{"formula": "amorphous indium zinc oxide with an atomic In:Zn ratio of 1:2", "case": "Zn atom (bonded to 5 O; 2.45 Å from the defect) at interstitial H (charge +1; as a hydroxyl; nearest metals Zn at 2.4 Å, Zn at 2.5 Å, Zn at 2.6 Å, In at 2.7 Å and Zn at 3.0 Å)", "xc": "r²SCAN", "remark": "such values missed their lab check; a learned potential made the glass", "quadrupole coupling C_Q of ⁶⁷Zn [MHz]": 16.8, "field-gradient asymmetry η": 0.79}
{"formula": "non-crystalline In–Ga–Zn oxide with [In]:[Ga]:[Zn] = 5:1:6", "case": "O atom (bonded to 3 In and 1 Zn; 3.17 Å from the defect) at an O vacancy with one H 2.0 Å away (charge -1; as H on metal; the missing O was bonded to 1 In, 1 Ga and 1 Zn; the metals nearest to the vacant site are Zn at 1.6 Å, Ga at 1.7 Å, In at 2.3 Å, Zn at 3.4 Å and In at 3.4 Å)", "xc": "LAK on r2SCAN geometries", "remark": "such values missed their lab check; a learned potential made the glass; it may ionize in a larger cell; metals trap two of the electrons, and in HSE06 such forms are almost never as stable as charge +1", "quadrupole coupling C_Q of ¹⁷O [MHz]": 1.70}
{"formula": "TiN(111), Ti-terminated, no adsorbates", "case": "etch step ClF3(g) → Cl (on 3 Ti) + 3 F (each on 3 Ti) (ClF3 breaking its Cl-F bond), 0.93 nm² cell", "xc": "rev-vdW-DF2//r2SCAN+rVV10", "remark": "not checked against measurements; its electronic state is in doubt; r2SCAN+rVV10's magnetism here may be an artefact", "reaction energy (from the separated reactants to the product) [eV]": -17.38}
{"formula": "shorted parallel-plate capacitor made of (0001)-oriented WZ Al₀.₆₇Sc₀.₃₃N and (111)-oriented, titanium-terminated TiN electrodes", "case": "8 cation planes thick, ordered alloy with zigzag chains of the rarer cation, rock-salt TiN strained to fit the film, abrupt single-domain model, with Ta in place of the metal of the electrode's first plane at its top interface, polarized away from the top interface", "xc": "r2SCAN+rVV10", "remark": "not checked against measurements; the electrode is strained by up to 5.6%; an electrode reconstructed", "out-of-plane polarization in the film's middle as a share of the bulk's [%]": 106}
{"formula": "zinc-blende SiGe", "sg": "F-43m", "case": "Ta on Si's site, an ordered alloy, charge 0, spin 1/2, about D2d symmetry, nucleus: Ge with 4 Si at 2.39 to 2.40 Å, 6.07 Å from the atom with the most spin, mean of 8 alike", "xc": "PBEsol on HSE06 geometries", "net spin on the atom (in its Voronoi cell) [electrons]": 0.003}
{"formula": "WSi₂", "case": "crystal surface cut parallel to the (4 3 1̄) plane, C11b structure, unreconstructed, vicinal to (110), lowest-energy edge termination in PBEsol at midway chemical potentials, whose least coordinated atom is Si with 5 neighbours, stoichiometric", "xc": "PBEsol", "remark": "not checked against measurements", "work function [eV]": 4.47}
{"formula": "gaseous AlF2Br", "case": "name: bromodifluoroaluminium", "xc": "G0W0@ωB97X-D3(BJ)//ωB97X-D3(BJ)", "remark": "not checked against measurements", "binding energy of occupied level 8 (counted from the highest, with levels of like energy grouped) [eV]": 36.9}
{"formula": "W", "sg": "Im-3m", "case": "ordered alloy with Pb on 1 of 16 W sites, neutral W15Pb cell of symmetry Pm-3m, in tension along [100], other stresses relaxed", "xc": "r²SCAN", "transverse strain (perpendicular to the load and to [010], at 15% tensile strain) [%]": -4.9, "transverse strain (perpendicular to the load and to [010], at 17.5% tensile strain) [%]": -5.8, "transverse strain (perpendicular to the load and to [010], at 18.8% tensile strain) [%]": -6.2, "transverse strain (perpendicular to the load and to [010], at 20% tensile strain) [%]": -6.8}
{"formula": "isolated W_ad on Ir(111) (biaxial tension, ε = 3%)", "xc": "transition-state theory on r2SCAN+rVV10", "remark": "not checked against measurements; the program warned about an electronic state", "rate per path of hopping in the easiest direction (25 °C) [s⁻¹]": 4.6, "rate per path of hopping in the easiest direction (100 °C) [s⁻¹]": 1100, "rate per path of hopping in the easiest direction (250 °C) [s⁻¹]": 550000, "rate per path of hopping in the easiest direction (400 °C) [s⁻¹]": 1.7e+07}
{"formula": "zinc-blende GaAs", "sg": "F-43m", "case": "O on As's site, charge +1, C3v symmetry, local vibrational mode: the highest of 2, 2-fold degenerate", "xc": "HSE06 at r2SCAN's lattice", "harmonic wavenumber (64-site cell, one k-point) [cm-1]": 394}
{"formula": "the gas-phase ligand exchange VOCl3 + Al(N(CH3)2)3 → VO(N(CH3)2)Cl2 + Al(N(CH3)2)2Cl", "xc": "ωB97M-V//ωB97X-D3(BJ)", "remark": "not checked against measurements", "reaction enthalpy at 298 K [kJ/mol]": -103.8, "Gibbs energy of reaction at 100 °C and 1 bar [kJ/mol]": -112.0, "Gibbs energy of reaction at 200 °C and 1 bar [kJ/mol]": -114.1, "Gibbs energy of reaction at 300 °C and 1 bar [kJ/mol]": -116.2, "Gibbs energy of reaction at 400 °C and 1 bar [kJ/mol]": -118.3}
{"formula": "reaction CH4* → CH3* + H* on Si-terminated C54-TiSi2(111) precovered with 10.3 CH3 per nm²", "case": "1.36 nm² cell", "xc": "harmonic transition-state theory on rev-vdW-DF2", "remark": "this method missed its lab check on clean surfaces' barriers; the layer has a lower arrangement that the search missed; the barrier may be too high, as the path starts above the reactants' lowest state; the surface itself rearranges; counts from the reactant's rearranged layer; the top may be too high, as its layer is in a higher form than the reactant's; may include a further rebuilding of the surface", "log10 of the reaction probability per collision from the gas (300 °C, if the layer doesn't block it)": -29.5}
{"formula": "interstitial H near the SiO₂/Si(001) interface under 1.5% biaxial tensile strain", "case": "1.2 Å into the amorphous SiO2 from interface 1, bonded to 1 Si at charge +1, bonded to 1 H at charge -1", "xc": "HISS", "remark": "one site in one model; a metastable level in HSE06; its rebonding leaves an atom further out short of a bond; the defect moves or rebonds away from this site; the H stays a proton, with its electrons on the stack's own atoms; not converged with the cell's size; its depth differs with its charge; the same calculation in HSE06 missed its lab check", "transition level above valence band of Si (0/-1) [eV]": 1.08}
{"formula": "aqueous cleavage of the Si-P bond of SiH2(OH)-PH2 (a cluster model of phosphorus-doped silicon) by water (helped by H3PO4)", "case": "3 further explicit waters, etchant at 1 mol/L, associative path", "xc": "r2SCAN-D4/SMD//B3LYP-D4", "remark": "this method missed its lab check; in ωB97M-V/SMD it lies below a neighboring minimum, so is no barrier from that side", "Gibbs energy of the third transition state relative to the separated reactants (Si-P breaks and 4 H transfers, 25 °C) [kJ/mol]": 29.0}
{"formula": "(2×1)-reconstructed Si(100) carrying one Cl on every dimer atom", "case": "etch step (*Si)2(*SiCl)SiCl + Cl(g) → (*Si)2SiCl2 + *SiCl• (Cl• breaking the Si-Si dimer bond; biaxially strained by -2%), 1.14 nm² cell", "xc": "r2SCAN+rVV10", "remark": "not checked against measurements; without the halogen atom's spin-orbit coupling", "adsorption energy before reaction (negative if bound) [eV]": -0.30, "reaction energy (from the separated reactants to the product) [eV]": -1.38}
{"formula": "one Bi atom on free-standing monolayer 1H-MoSe2 with O in place of one Se of the upper face", "xc": "rev-vdW-DF2 on r2SCAN+rVV10 geometries", "remark": "the same calculation in r2SCAN+rVV10 missed its lab check", "binding energy (at its deepest site, against the free atom, positive if bound) [eV]": 0.56, "energy relative to the free atom (at the transition state for passing through) [eV]": 4.42, "energy relative to an adatom on the pristine sheet (at its deepest site) [eV]": -0.17, "energy relative to an adatom on the pristine sheet (at the transition state for passing through) [eV]": 4.81}
{"formula": "otherwise hydrogen-covered (0001) face of 4H-SiC with bilayer steps", "case": "reaction CH3* + H* → CH2* + H2(g) (elimination from an adsorbed fragment; the group's H leaves with the other site's H) at two neighbouring atoms of a step's edge (C-CH3 and C-H), 2.62 nm² cell", "xc": "RPBE//r2SCAN+rVV10", "remark": "not checked against measurements; a lower path may exist; the saddle may be that of another motion", "activation barrier [eV]": 3.89, "reverse barrier (from the adsorbed products) [eV]": 0.37}
{"formula": "Rh", "sg": "Fm3̄m", "case": "decohesion at a (111) layer of interstitial hydrogen atoms, 8.0 H per nm² or 1 per 2 primitive cells of the plane, neutral cell, cut between atomic planes 2.19 Å apart", "xc": "r²SCAN", "remark": "not checked against measurements", "change in the rigid work of separation per H atom (from the pure crystal's) [eV]": -0.69, "peak traction (in rigid separation) [GPa]": 29.0, "relative change in the peak traction (from the pure crystal's) [%]": -15.9}
{"formula": "RuAl", "sg": "Pm3̄m", "case": "anti-site disordering, long-range order parameter 0.51, where 1 is ordered and 0 random, begun with parallel moments, atoms at rest, averaged over directions", "xc": "r2SCAN + Kubo-Greenwood on PBEsol geometries", "remark": "not checked against measurements; some moments ended antiparallel, which may not be the lowest order; this functional tends to overestimate metals' moments; relaxed without spin", "residual resistivity of one spin channel alone (spin parallel to the starting moments) [μΩ cm]": 490, "residual resistivity of one spin channel alone (spin antiparallel to the starting moments) [μΩ cm]": 510}
{"formula": "interstitial H near the interface of Al2O3 on In0.5Ga0.5As(110)", "case": "0.2 Å into the amorphous Al2O3 from interface 2, the lower (110) face of In0.5Ga0.5As against Al2O3, bonded to 1 As at charge +1, bonded to 1 Al + 1 Ga at charge -1", "xc": "HSE06", "remark": "one site in one model; shallow levels aren't counted", "stable charge across the gap of In0.5Ga0.5As [e]": 1}
{"formula": "aqueous scission of the aluminum–nitrogen bond in Al(OH)F(H₂O)-NHAl(OH)₂(H₂O) (a molecular model for AlN) by HF in the presence of H₃O⁺", "case": "3 further explicit waters, etchant at 1 mol/L, its parts already together, a path on which the metal first binds the new group", "xc": "PBE0-D3(BJ)/SMD//B3LYP-D4", "remark": "this method missed its lab check; the metal has fewer neighbors than in many solids, so may react far more easily than its film; the metal may hold too few waters; ωB97M-V's barriers on metals are below measured ones; forms with a further bridge, which can be much lower, were left out", "Gibbs energy barrier at 25 °C (largest rise from the reactants or any minimum reached first) [kJ/mol]": 60.8, "log10 of the Eyring rate per bond in s⁻¹ (25 °C, 1 mol/L of preassociated etchant)": 2.1}
{"formula": "monoclinic HfO₂", "case": "S-Lu pair (S_O–Lu_Hf), in its lowest form at each charge", "xc": "HSE06", "remark": "not checked against measurements", "lowest principal value of the elastic dipole (positive if it expands the crystal) (charge +3, Fermi level at the valence band top) [eV]": 9.1, "middle principal value of the elastic dipole (positive if it expands the crystal) (charge +3, Fermi level at the valence band top) [eV]": 21.9, "highest principal value of the elastic dipole (positive if it expands the crystal) (charge +3, Fermi level at the valence band top) [eV]": 23.0}
{"formula": "rutile GeO₂", "case": "substitutional Tc on the Ge site (Tc_Ge), charge -1, spin 1, about D2h symmetry, nucleus: Ge with 6 O at 1.84 to 1.92 Å, 3.46 Å from the atom with the most spin, mean of 4 alike", "xc": "DD-PBE0 on HSE06 geometries", "remark": "the isotropic part lacks core polarization", "isotropic ⁷³Ge hyperfine coupling a [MHz]": -5.05, "axial ⁷³Ge hyperfine coupling b (A∥ = a + 2b) [MHz]": -0.19}
{"formula": "amorphous gallium zinc oxide with an atomic Ga:Zn ratio of 1:5", "case": "O atom (bonded to 1 Ga and 3 Zn; 2.85 Å from the defect) at an O vacancy holding one H (charge +1; as H on metal; the missing O was bonded to 1 Ga and 3 Zn; nearest metals Ga at 1.7 Å, Zn at 2.0 Å, Zn at 2.3 Å, Zn at 2.4 Å and Zn at 3.4 Å)", "xc": "r²SCAN", "remark": "not checked against measurements; a learned potential made the glass; without the cell's charged background, about 0.2 eV higher per unit of positive charge; with the core hole its sign may differ", "initial-state O 1s binding-energy shift (relative to its element's mean in the defect-free film) [eV]": 0.13, "initial-state O 1s binding-energy shift (relative to the same atom without the defect) [eV]": 0.24}